Calculated properties

crystal  symmetry  experimental value  theory  second-order elastic constant C33 [GPa]  second-order elastic constant C44 [GPa]  VRH Poisson's ratio  speed of sound (longitudinal, polycrystalline) [km s⁻¹]  polycrystalline shear wave velocity [km s⁻¹]  Debye temperature from elastic constants [K]
Ca2CuAl7  P4mm  -  PBEsol  143.0  52.72  0.230  6.698  3.966  485.9
Mo2BGa  P63/mmc  -  PBEsol  264.6  174.3  0.284  6.400  3.515  492.2
GeMgO₃  #155  GeMgO3 (ilmenite structure, R-3): longitudinal speed of sound 7.97 km/s (polycrystal), transverse speed of sound 4.21 km/s (polycrystal)  r2SCAN  390.5  110.5  0.261  8.355  4.755  740.3
Au₂MgTi  #194  -  PBEsol  284.2  20.76  0.343  4.107  2.008  257.6